DFT results

HSEsol run on CaMn₄Ge₆ (No. 121) finished: net magnetization = 0.9 μ_B/atom
r2SCAN run on (0 1 0)-oriented FeNi₅ surface (No. 65), film thickness 10.4 Å finished: net magnetization = 1.1 μ_B/atom
PBEsol run on (1 0 0)-oriented perovskite InCrO₃ surface, film thickness 10.7 Å (remark: not the ground state) finished: net magnetization = 0.6 μ_B/atom
MS-PBEl run on Mg₂TiAu₃ (No. 123) finished: net magnetization = 0.2 μ_B/atom